Simulation summary

ZrMo₃B₂C₂ (No. 38) | r2SCAN | ratio of the density of states at the Fermi level to its mean on the fuller side 0.665 | mean density of states on the fuller side 0.48 per eV per atom
cubic zirconium carbide | r2SCAN | ratio of the density of states at the Fermi level to its mean on the fuller side 0.5 | mean density of states on the fuller side 0.26 per eV per atom
PdSn₄ (No. 68) | r2SCAN | ratio of the density of states at the Fermi level to its mean on the fuller side 0.732 | mean density of states on the fuller side 0.43 per eV per atom